Relaxed structures from a DFT study of Cu on Ga's site near the interface of amorphous Al2O3 on amorphous InGa3Zn2O8

They can include metastable forms and reference structures, such as a clean host or a free molecule. Learned potentials proposed many of the starting structures, and made any amorphous part.

A periodic cell (Al52CuGa29In10O158Zn20, charge +1, net moment 1 μB), relaxed in r2SCAN:
270
Lattice="11 0 0 0 11 0 0 0 25.3497" pbc="T T T"
Ga 8.352 3.876 0.238
O 7.87 9.37 0.206
O 0.278 9.881 0.287
In 2.503 3.879 0.443
O 5.582 7.154 0.646
Zn 7.576 0.329 0.734
Zn 3.601 0.669 0.712
Ga 9.576 9.084 0.931
Ga 5.535 5.217 0.966
Ga 3.423 7.308 1.019
O 8.919 5.456 1.125
O 5.777 3.197 1.211
O 3.675 5.438 1.171
O 1.508 7.705 1.212
In 10.961 6.175 1.268
O 8.989 2.805 1.612
O 2.974 2.277 1.695
Zn 10.932 2.838 1.73
O 0.349 0.954 1.786
O 3.256 10.103 1.752
Zn 1.407 9.692 1.935
O 8.963 10.55 2.126
O 6.255 0.367 2.176
O 0.758 4.458 2.333
O 9.83 7.787 2.319
Ga 6.012 2.104 2.631
Zn 8.254 6.412 2.722
O 5.99 5.523 2.797
O 3.916 7.803 2.771
O 7.209 8.02 3.028
Ga 10.252 0.361 3.184
Zn 8.695 3.682 3.261
Ga 5.596 7.297 3.35
Ga 2.782 2.003 3.478
Ga 3.795 9.893 3.475
In 7.246 10.02 3.468
O 0.329 9.811 3.624
O 7.256 2.498 3.932
O 4.612 2.554 3.864
Zn 4.71 4.594 3.861
O 0.883 6.728 3.877
Ga 10.628 8.068 3.977
Ga 1.226 4.827 4.081
O 2.771 0.343 4.168
O 9.988 1.875 4.265
O 8.717 5.268 4.255
Zn 2.734 7.153 4.279
O 5.376 9.797 4.389
O 1.724 2.971 4.578
O 3.07 5.244 4.653
O 8.632 10.703 4.896
O 2.91 8.913 5.011
Ga 8.285 1.545 5.19
O 5.172 7.264 5.169
Zn 1.531 10.303 5.191
Ga 5.46 2.509 5.557
O 5.865 4.322 5.597
O 9.892 7.983 5.628
O 0.485 4.722 5.824
Zn 10.674 2.922 5.853
Ga 4.571 8.882 5.964
O 6.616 1.191 6.076
In 7.782 5.016 6.135
Zn 4.778 5.897 6.382
O 8.717 2.91 6.458
In 2.403 3.862 6.516
Zn 10.684 6.344 6.564
O 4.035 2.488 6.732
In 9.061 9.586 6.694
O 0.411 10.24 6.715
O 4.448 10.5 6.948
O 6.99 9.227 7.133
Ga 6.22 10.872 7.324
O 0.923 2.474 7.407
O 9.118 5.755 7.447
O 1.201 7.097 7.508
O 3.598 5.133 7.692
O 6.292 6.093 7.668
O 4.119 8.102 7.744
Zn 1.375 0.562 7.786
Ga 0.668 8.746 7.931
O 8.835 0.321 7.972
In 8.004 2.226 8.428
Ga 4.383 1.964 8.454
Zn 2.797 6.725 8.647
Ga 3.743 9.857 8.626
O 6.08 1.208 8.664
In 6.101 7.93 8.698
O 9.93 8.938 8.662
O 3.078 0.79 8.867
Ga 5.352 4.872 8.871
O 1.92 9.62 8.884
O 7.018 3.988 9.012
Zn 8.662 5.06 9.148
Ga 0.333 2.768 9.174
O 9.595 3.234 9.495
O 0.238 0.923 9.614
O 4.407 3.36 9.638
O 5.326 9.781 9.617
Ga 9.642 10.857 9.628
O 1.551 4.023 9.8
O 4.712 6.372 9.848
O 7.524 8.284 10.184
Zn 1.906 0.166 10.409
O 9.63 6.224 10.384
Ga 9.343 8.08 10.382
Zn 6.256 0.304 10.491
O 8.234 0.9 10.509
O 1.739 6.964 10.46
Ga 3.018 3.406 10.845
In 0.447 5.405 11.026
O 10.211 9.694 11.037
O 2.926 9.807 11.262
O 2.388 1.816 11.507
In 9.172 2.398 11.655
Ga 4.611 6.287 11.667
Ga 2.144 8.251 11.699
Cu 6.644 8.586 11.829
O 10.937 3.469 11.917
O 5.297 1.129 11.99
O 3.657 4.68 12.047
Zn 8.142 6.145 12.11
O 6.292 6.729 12.202
O 8.255 4.255 12.252
O 8.989 7.875 12.406
Zn 3.981 10.765 12.547
O 3.541 7.456 12.684
Ga 10.146 9.248 12.839
O 10.458 1.019 12.939
Ga 1.276 1.44 12.926
O 0.838 8.338 13.093
O 5.695 9.588 13.136
O 0.42 5.592 13.178
Ga 6.228 1.694 13.438
O 2.251 0.015 13.588
Al 0.023 3.946 13.616
O 8.098 1.951 13.685
O 6.743 10.497 13.677
Zn 4.365 4.344 13.763
O 6.102 3.528 13.912
Al 7.891 3.934 13.935
O 1.302 2.83 14.131
Al 0.712 6.944 14.184
Al 3.642 7.426 14.449
O 9.812 9.969 14.486
Ga 9.494 0.863 14.62
O 9.59 3.883 14.667
O 4.818 6.162 14.703
O 7.642 5.619 14.797
O 2.213 6.489 15.015
O 3.457 9.082 15.085
O 5.516 1.316 15.226
Al 2.22 10.423 15.232
O 3.518 3.697 15.437
O 10.473 7.184 15.383
Al 6.515 10.863 15.424
Al 6.098 5.718 15.735
Al 8.873 6.457 15.829
Al 1.331 2.385 15.892
O 8.127 0.242 15.994
O 2.403 1.001 16.037
O 10.575 1.791 15.989
Al 2.394 4.987 15.955
Al 10.159 8.945 15.951
O 0.839 9.615 16.067
Al 4.867 2.75 16.16
O 0.809 4.173 16.173
O 8.505 8.224 16.153
O 5.873 9.491 16.301
Al 9.92 3.497 16.455
O 5.949 4.161 16.611
Al 4.196 9.102 16.734
O 8.202 2.716 17.021
O 9.034 5.08 16.988
Al 7.013 8.363 16.996
O 6.841 6.58 17.123
O 4.223 7.457 17.137
Al 7.469 4.204 17.5
O 3.063 10.157 17.473
Al 8.085 1.061 17.567
O 4.434 2.004 17.673
O 2.68 5.23 17.653
O 1.647 2.487 17.833
Al 1.313 9.565 17.809
Al 2.84 1.003 17.905
Al 3.018 6.872 18.221
O 1.579 7.89 18.238
O 10.379 9.06 18.161
O 6.609 0.468 18.34
O 10.402 3.394 18.291
Al 1.274 4.264 18.355
O 9.52 0.719 18.521
O 1.093 0.154 18.596
Al 0.053 1.727 18.589
O 0.237 5.69 18.566
O 7.14 8.575 18.681
Al 9.616 5.028 19.006
Al 7.398 6.782 19.035
Al 10.919 7.392 18.98
O 7.607 4.797 19.129
O 9.143 6.825 19.111
Al 5.268 1.492 19.204
Al 9.604 10.17 19.407
O 3.546 0.861 19.631
O 4.797 9.297 19.613
Al 6.499 9.972 19.685
O 3.561 6.735 19.866
O 6.118 2.859 20.116
O 1.948 4.214 20.109
O 6.064 6.42 20.136
O 0.587 1.824 20.292
O 8.151 10.238 20.358
Al 1.129 0.088 20.503
Al 6.213 4.653 20.574
O 2.23 9.682 20.583
O 5.807 0.435 20.669
O 9.909 4.673 20.716
O 0.346 7.414 20.699
Al 4.983 7.798 20.652
Al 3.894 10.417 20.691
O 10.619 10.218 20.804
Al 3.03 5.428 20.887
Al 1.394 2.981 21.282
O 4.471 4.518 21.383
O 6.406 8.742 21.411
Al 6.695 1.778 21.512
Al 0.18 5.772 21.608
Al 1.854 8.11 21.574
O 3.718 8.225 21.911
O 8.366 2.335 21.976
O 7.289 4.852 22.042
O 1.937 6.209 22.018
Al 7.774 9.624 21.979
Al 8.968 4.179 22.164
O 1.14 0.352 22.296
O 2.785 2.403 22.265
O 0.525 3.948 22.436
O 4.021 10.91 22.496
Al 10.76 10.151 22.632
Al 4.222 3.34 22.684
O 9.883 5.986 22.812
O 9.231 9.034 22.771
O 7.215 0.124 22.9
O 5.724 2.433 22.855
Al 2.595 0.789 23.081
O 0.936 8.79 23.062
O 5.107 6.391 23.298
Al 6.663 5.745 23.45
Al 8.581 1.419 23.508
Al 4.297 7.887 23.517
Al 5.477 10.811 23.547
Al 9.347 7.437 23.582
O 10.059 0.483 23.892
O 9.328 3.683 23.95
O 7.657 7.108 24.019
Al 0.09 3.945 24.11
O 5.505 9.122 24.091
O 4.103 3.476 24.433
O 2.164 0.533 24.73
O 2.972 7.995 24.661
Al 5.76 2.592 24.788
O 6.687 4.565 24.82
Al 1.139 8.366 24.815
O 5.162 0.862 24.919
O 7.58 1.926 24.895
O 0.959 5.16 25.019
O 10.351 7.681 25.014
O 0.581 2.583 25.12
Al 6.668 8.188 25.069
Al 0.458 0.738 25.268

A periodic cell (Al52CuGa29In10O158Zn20), relaxed in r2SCAN:
270
Lattice="11 0 0 0 11 0 0 0 25.3497" pbc="T T T"
Ga 8.359 3.902 0.233
O 7.859 9.374 0.227
O 0.276 9.902 0.282
In 2.508 3.899 0.438
Zn 7.554 0.328 0.719
Zn 3.601 0.671 0.684
O 5.607 7.193 0.747
Ga 9.578 9.087 0.926
Ga 5.535 5.235 0.968
Ga 3.425 7.338 1.013
O 5.783 3.19 1.214
O 3.676 5.465 1.165
O 8.938 5.459 1.166
In 10.972 6.185 1.25
O 1.503 7.723 1.2
O 8.97 2.817 1.617
O 2.984 2.285 1.678
Zn 10.916 2.864 1.695
O 3.286 10.094 1.728
O 0.351 0.982 1.763
Zn 1.433 9.704 1.901
O 8.971 10.55 2.138
O 6.262 0.349 2.187
O 0.778 4.458 2.325
O 9.852 7.792 2.321
Ga 6.027 2.093 2.626
O 5.992 5.505 2.811
Zn 8.288 6.398 2.776
O 3.91 7.811 2.794
O 7.245 7.989 3.127
Ga 10.276 0.374 3.159
Zn 8.684 3.669 3.283
Ga 5.604 7.283 3.345
Ga 2.811 2.006 3.459
Ga 3.835 9.85 3.454
In 7.273 10.007 3.476
O 0.366 9.827 3.596
O 4.634 2.538 3.871
Zn 4.755 4.573 3.911
O 0.935 6.711 3.873
O 7.265 2.451 3.951
Ga 10.695 8.068 3.953
O 2.85 0.337 4.128
Ga 1.252 4.805 4.08
O 9.997 1.856 4.278
O 8.711 5.232 4.313
Zn 2.775 7.132 4.347
O 5.402 9.756 4.4
O 1.742 2.941 4.58
O 3.092 5.205 4.691
O 8.647 10.68 4.929
O 2.932 8.913 5.05
Zn 1.583 10.35 5.129
Ga 8.3 1.519 5.216
O 5.131 7.215 5.177
Ga 5.479 2.45 5.569
O 5.89 4.262 5.628
O 10.002 7.99 5.619
O 0.508 4.691 5.827
Zn 10.706 2.892 5.858
Ga 4.6 8.849 5.986
O 6.639 1.141 6.119
In 7.802 4.979 6.219
Zn 4.79 5.848 6.427
O 8.753 2.856 6.505
In 2.434 3.866 6.537
Zn 10.729 6.33 6.573
O 4.042 2.443 6.746
In 9.112 9.568 6.692
O 0.518 10.297 6.677
O 4.519 10.439 7.002
O 7.074 9.167 7.202
O 0.961 2.445 7.434
O 1.347 7.055 7.403
Ga 6.294 10.811 7.396
O 9.189 5.724 7.49
O 6.3 6.007 7.662
Ga 0.842 8.734 7.741
Zn 1.502 0.563 7.768
O 3.627 5.096 7.774
O 4.196 8.04 7.819
O 8.859 0.25 8.086
O 10.104 8.783 8.433
Ga 4.441 1.927 8.46
In 8.041 2.218 8.49
O 6.124 1.172 8.708
Zn 2.842 6.702 8.693
Ga 3.846 9.787 8.692
In 6.175 7.829 8.772
O 3.149 0.743 8.902
O 1.998 9.566 8.857
Ga 5.457 4.837 8.97
O 7.131 3.995 9.085
Ga 0.376 2.744 9.196
Zn 8.77 5.131 9.255
O 9.661 3.231 9.537
O 5.492 9.714 9.62
O 0.257 0.894 9.711
O 4.509 3.3 9.676
O 1.615 3.96 9.82
Ga 9.597 10.964 9.788
Ga 9.496 7.922 9.927
O 4.929 6.297 10.035
O 7.772 7.333 9.968
Zn 1.903 0.052 10.368
O 10.012 6.232 10.43
Zn 6.316 0.226 10.569
O 8.212 1.018 10.568
O 2.031 6.932 10.555
Ga 3.08 3.355 10.826
O 9.863 9.506 10.944
In 0.723 5.388 11.188
O 3.001 9.791 11.275
O 2.479 1.745 11.508
In 9.181 2.59 11.682
Zn 7.94 6.296 11.713
Ga 4.549 6.308 11.836
Ga 2.207 8.266 11.838
O 5.365 0.931 12.116
O 0.028 3.519 12.072
O 8.225 4.428 12.138
O 3.55 4.663 12.056
Zn 3.674 0.137 12.513
O 6.201 6.638 12.603
O 10.306 1.038 12.798
Ga 1.078 1.554 12.765
O 8.474 7.938 12.793
Ga 9.861 9.172 12.809
O 3.548 7.482 12.911
O 0.644 8.345 12.958
O 0.661 5.658 13.284
Ga 6.218 1.841 13.427
O 1.969 0.049 13.476
Cu 6.737 8.163 13.541
O 8.059 2.091 13.64
O 6.003 3.648 13.681
Zn 4.111 4.088 13.775
Al 7.844 4.094 13.83
Al 0.182 4.069 13.853
O 6.757 9.953 13.862
O 1.402 2.786 14.034
Al 0.718 7.09 14.249
O 9.749 10.035 14.427
Ga 9.476 0.945 14.583
O 9.555 4.02 14.589
O 7.528 5.602 14.81
Al 3.768 7.523 14.75
O 4.212 5.707 14.983
O 5.705 7.659 15.046
O 5.578 1.333 15.14
O 3.398 9.315 15.07
Al 2.03 10.482 15.119
O 2.123 6.844 15.234
O 10.343 7.301 15.297
Al 6.564 10.825 15.359
O 3.34 3.429 15.521
Al 5.889 5.797 15.584
Al 8.792 6.512 15.739
Al 1.538 2.52 15.811
O 0.87 4.315 15.839
Al 2.566 5.161 15.839
O 10.593 1.918 15.878
Al 9.977 9.015 15.929
O 8.147 0.365 15.958
O 2.347 0.953 16.035
O 0.714 9.667 16.034
O 8.303 8.229 16.108
Al 4.851 2.693 16.165
Al 9.871 3.578 16.373
O 5.863 4.138 16.466
O 5.779 9.813 16.537
Al 6.625 8.229 16.738
Al 4.11 9.364 16.712
O 9.062 5.201 16.934
O 8.171 2.889 16.954
O 4.138 7.658 17.029
O 6.733 6.398 17.145
Al 7.383 4.442 17.344
Al 8.074 1.234 17.5
O 2.662 5.324 17.589
O 2.974 10.203 17.647
O 4.41 1.952 17.663
O 1.654 2.59 17.758
Al 1.217 9.64 17.766
Al 2.783 1.033 17.909
Al 2.959 6.991 18.149
O 10.289 9.142 18.119
O 10.432 3.492 18.184
O 1.497 7.973 18.225
O 6.64 0.635 18.337
Al 1.298 4.357 18.343
O 9.47 0.847 18.51
Al 0.036 1.826 18.529
O 6.939 8.552 18.467
O 1.008 0.236 18.575
O 0.225 5.753 18.592
Al 9.564 5.082 18.942
Al 7.342 6.851 18.927
Al 10.85 7.462 18.952
O 7.597 4.809 19.067
O 9.091 6.887 19.074
Al 5.235 1.575 19.216
Al 6.476 10.079 19.381
Al 9.554 10.267 19.355
O 3.495 0.956 19.67
O 4.827 9.37 19.669
O 3.55 6.812 19.782
O 6.061 2.932 20.133
O 1.984 4.259 20.07
O 6.053 6.459 20.089
O 0.58 1.919 20.244
O 8.057 10.089 20.234
Al 1.09 0.171 20.477
Al 6.238 4.72 20.525
O 5.812 0.484 20.63
Al 5.003 7.847 20.649
O 2.205 9.759 20.596
O 9.874 4.718 20.668
O 0.281 7.52 20.676
Al 3.882 10.495 20.681
Al 3.032 5.511 20.828
O 10.543 10.344 20.778
Al 1.401 3.049 21.252
O 4.461 4.619 21.397
Al 6.661 1.839 21.49
Al 0.127 5.85 21.53
Al 1.823 8.166 21.538
O 6.346 8.584 21.637
O 1.883 6.258 21.933
O 3.682 8.199 21.896
Al 7.702 9.579 21.9
O 8.342 2.355 21.98
O 7.276 4.893 22.033
Al 8.966 4.228 22.148
O 1.105 0.423 22.277
O 2.777 2.465 22.262
O 0.488 3.986 22.399
O 4.01 10.943 22.491
Al 10.723 10.192 22.596
Al 4.218 3.413 22.675
O 9.193 9.067 22.724
O 9.86 6.048 22.762
O 7.195 0.105 22.863
O 5.71 2.478 22.853
O 0.912 8.843 23.043
Al 2.576 0.837 23.053
Al 8.528 1.365 23.469
Al 6.655 5.771 23.453
O 5.079 6.389 23.455
Al 4.287 7.911 23.498
Al 5.466 10.806 23.538
Al 9.321 7.482 23.554
O 10.034 0.487 23.881
O 9.32 3.784 23.951
Al 0.087 3.975 24.078
O 7.654 7.115 24.057
O 5.451 9.148 24.164
O 4.101 3.498 24.437
O 2.955 8.016 24.649
O 2.156 0.561 24.707
Al 5.759 2.608 24.777
O 6.69 4.582 24.836
Al 1.128 8.393 24.787
O 5.174 0.875 24.909
O 7.585 1.924 24.875
O 0.967 5.176 25.004
O 10.34 7.705 24.992
O 0.558 2.604 25.093
Al 6.646 8.197 25.081
Al 0.445 0.758 25.238

A periodic cell (Al52CuGa29In10O158Zn20), relaxed in r2SCAN:
270
Lattice="11 0 0 0 11 0 0 0 25.3497" pbc="T T T"
Ga 8.371 3.904 0.22
O 7.884 9.373 0.227
O 0.293 9.903 0.291
In 2.518 3.905 0.42
Zn 7.595 0.329 0.708
Zn 3.602 0.691 0.68
O 5.645 7.19 0.767
Ga 5.551 5.222 0.942
Ga 9.598 9.084 0.936
Ga 3.423 7.334 1.002
O 3.694 5.469 1.147
O 8.944 5.468 1.143
O 5.791 3.181 1.196
In 10.972 6.189 1.225
O 1.511 7.722 1.191
O 8.986 2.821 1.599
O 2.979 2.301 1.673
Zn 10.934 2.872 1.698
O 0.37 0.989 1.769
O 3.285 10.139 1.753
Zn 1.446 9.696 1.915
O 9.008 10.555 2.135
O 6.292 0.347 2.157
O 0.77 4.487 2.319
O 9.883 7.79 2.338
Ga 6.046 2.084 2.607
O 6.032 5.489 2.776
Zn 8.314 6.4 2.766
O 3.935 7.839 2.753
O 7.279 8.007 3.082
Ga 10.307 0.374 3.172
Ga 5.637 7.284 3.234
Zn 8.686 3.666 3.267
Ga 2.811 2.014 3.454
Ga 3.859 9.901 3.467
In 7.314 10.02 3.457
O 0.389 9.826 3.626
O 4.648 2.534 3.846
O 7.287 2.436 3.931
Zn 4.796 4.572 3.887
O 1.004 6.764 3.883
Ga 10.72 8.065 3.978
Ga 1.282 4.865 4.054
O 2.838 0.36 4.163
O 10.011 1.864 4.27
O 8.74 5.232 4.295
Zn 2.86 7.164 4.333
O 5.449 9.839 4.381
O 1.744 2.984 4.551
O 3.132 5.224 4.644
O 8.679 10.674 4.933
O 3.027 8.938 5.044
O 5.201 7.249 5.087
Ga 8.326 1.522 5.223
Zn 1.619 10.284 5.169
Ga 5.491 2.447 5.542
O 5.916 4.257 5.61
O 10.031 7.975 5.654
Zn 10.709 2.972 5.795
O 0.546 4.756 5.808
Ga 4.742 8.9 5.948
O 6.672 1.181 6.117
In 7.837 4.992 6.204
Zn 4.853 5.902 6.35
O 8.778 2.894 6.484
In 2.461 3.882 6.474
O 4.03 2.423 6.696
Zn 10.762 6.338 6.658
In 9.123 9.533 6.701
O 0.599 10.275 6.755
O 4.659 10.497 7.004
O 7.079 9.115 7.178
O 0.943 2.499 7.369
Ga 6.471 10.851 7.425
O 9.215 5.686 7.514
O 6.359 6.03 7.602
O 1.264 7.116 7.599
Zn 1.54 0.666 7.651
O 3.665 5.112 7.662
O 4.286 8.072 7.696
O 8.628 0.285 7.968
Ga 0.751 8.791 7.988
Ga 4.435 1.893 8.4
In 8.028 2.303 8.476
Zn 2.935 6.768 8.591
O 10.018 9.101 8.644
Ga 3.918 9.778 8.599
O 6.121 1.208 8.725
O 3.118 0.717 8.843
In 6.246 7.814 8.77
Ga 5.423 4.838 8.876
O 2.13 9.403 8.997
Ga 0.293 2.735 9.114
O 7.105 4.058 9.116
Zn 8.735 5.354 9.336
O 0.215 0.86 9.564
O 4.44 3.292 9.602
O 9.621 3.263 9.556
Ga 9.614 10.776 9.607
O 5.502 9.679 9.659
O 1.54 3.89 9.805
O 4.78 6.356 9.783
O 7.757 7.166 10.125
Zn 1.825 10.981 10.25
O 10.2 6.316 10.413
Zn 6.387 0.238 10.514
O 8.288 0.909 10.509
O 2.263 6.855 10.715
Ga 3.02 3.257 10.756
Ga 9.364 7.875 10.877
In 0.78 5.321 11.234
O 10.057 9.609 11.167
O 2.858 9.877 11.412
O 2.461 1.646 11.51
Ga 4.072 6.273 11.502
In 9.127 2.555 11.626
Zn 7.396 6.18 11.94
O 5.438 1.035 12.032
O 3.224 4.578 12
Ga 2.252 8.281 11.95
O 0.022 3.379 12.127
Zn 3.785 0.231 12.239
O 8.251 4.403 12.176
O 5.637 5.833 12.365
O 8.48 7.734 12.592
Ga 1.015 1.679 12.715
O 10.288 0.913 12.798
O 3.63 7.519 12.887
Ga 10.816 10.03 12.874
O 0.735 8.341 13.045
O 0.556 5.641 13.302
Zn 4.63 4.429 13.355
Ga 6.33 1.584 13.536
O 1.462 10.905 13.488
Cu 7.966 9.178 13.558
O 8.165 2.037 13.661
O 6.136 3.426 13.789
Al 7.882 4.011 13.866
Al 0.179 4.053 13.94
O 6.818 10.528 13.931
O 1.383 2.748 14.081
Al 0.688 7.053 14.306
O 9.575 9.919 14.348
O 9.55 3.967 14.633
Ga 9.413 1.017 14.701
Al 3.852 7.471 14.679
O 7.511 5.569 14.769
O 4.224 5.617 14.923
O 3.338 9.284 15.043
O 5.679 7.58 15.145
Al 1.978 10.451 15.112
O 2.16 6.795 15.189
O 5.539 1.379 15.274
O 10.317 7.267 15.375
Al 5.88 5.809 15.588
Al 6.522 10.965 15.621
O 3.252 3.415 15.652
Al 1.611 2.528 15.838
Al 2.622 5.114 15.804
Al 8.722 6.489 15.759
O 10.569 1.88 15.938
O 0.811 4.293 15.855
O 2.346 0.916 15.992
O 8.232 8.252 16.017
Al 9.923 8.959 16.008
O 0.615 9.682 16.006
O 8.198 0.33 16.089
Al 4.79 2.764 16.186
Al 9.907 3.589 16.408
O 5.837 4.173 16.517
O 5.704 9.789 16.546
Al 6.536 8.184 16.68
Al 4.042 9.311 16.687
O 9.069 5.185 16.947
O 8.167 2.889 16.972
O 6.829 6.369 17.144
O 4.117 7.646 17.119
Al 7.377 4.444 17.359
Al 8.098 1.272 17.593
O 2.627 5.32 17.574
O 2.92 10.177 17.62
O 4.387 1.954 17.684
Al 1.168 9.633 17.747
O 1.639 2.546 17.774
Al 2.785 1.009 17.901
O 10.226 9.133 18.08
O 10.435 3.478 18.215
Al 2.907 6.971 18.162
O 1.441 7.967 18.204
O 6.62 0.618 18.301
Al 1.296 4.342 18.34
O 6.926 8.544 18.413
O 0.971 0.203 18.582
O 9.462 0.866 18.604
Al 0.041 1.812 18.552
O 0.219 5.731 18.622
Al 7.34 6.861 18.908
Al 9.554 5.063 18.961
Al 10.835 7.434 18.964
O 7.609 4.781 19.089
O 9.085 6.88 19.086
Al 5.211 1.565 19.218
Al 6.464 10.054 19.345
Al 9.542 10.251 19.367
O 3.479 0.912 19.67
O 4.828 9.348 19.675
O 3.506 6.807 19.798
O 6.035 6.443 20.049
O 6.052 2.918 20.128
O 1.992 4.236 20.067
O 8.035 10.046 20.22
O 0.593 1.891 20.26
Al 1.089 0.141 20.479
Al 6.243 4.71 20.508
O 5.817 0.47 20.608
Al 4.988 7.819 20.638
O 2.199 9.726 20.595
O 9.87 4.704 20.686
O 0.278 7.502 20.682
Al 3.872 10.46 20.684
Al 3.024 5.491 20.836
O 10.538 10.313 20.782
Al 1.415 3.03 21.252
O 4.465 4.615 21.399
Al 6.658 1.82 21.479
Al 0.128 5.829 21.543
Al 1.824 8.14 21.54
O 6.343 8.532 21.644
O 1.881 6.242 21.944
O 3.685 8.187 21.9
Al 7.688 9.549 21.894
O 8.338 2.342 21.97
O 7.271 4.892 22.025
Al 8.95 4.208 22.146
O 1.112 0.392 22.278
O 2.791 2.443 22.258
O 0.512 3.975 22.396
O 4.016 10.921 22.486
Al 10.722 10.173 22.599
Al 4.225 3.401 22.668
O 9.187 9.054 22.72
O 7.193 0.088 22.847
O 5.714 2.462 22.843
O 9.871 6.036 22.78
Al 2.582 0.818 23.049
O 0.91 8.825 23.044
Al 6.658 5.773 23.445
Al 8.531 1.348 23.456
O 5.079 6.383 23.484
Al 4.304 7.913 23.498
Al 5.471 10.8 23.538
Al 9.329 7.476 23.557
O 10.036 0.474 23.878
O 9.327 3.765 23.936
Al 0.093 3.968 24.069
O 7.662 7.111 24.054
O 5.471 9.143 24.168
O 4.112 3.497 24.427
O 2.971 8.033 24.649
O 2.162 0.559 24.704
Al 5.768 2.597 24.765
O 6.704 4.573 24.818
Al 1.139 8.4 24.788
O 5.168 0.874 24.898
O 7.591 1.911 24.859
O 0.976 5.172 24.99
O 10.346 7.712 24.996
O 0.561 2.602 25.091
Al 6.668 8.196 25.088
Al 0.455 0.757 25.243
